rev-vdW-DF2 gives atomic H adsorbed on δ-Ni2Si(100) (indexed with b < a < c, Ni termination) pre-dosed to 2.9 CH2CHCH2 per nm² (1.05 nm² cell) a nearest surface Ni distance from adsorbate H of 1.63 Å.